First-principles data

Formula & Symmetry & Method & Volume [A^3/atom] \\
\hline
tetragonal SrMg$_2$In & No. 129 & DFT (r2SCAN) & 30.0 \\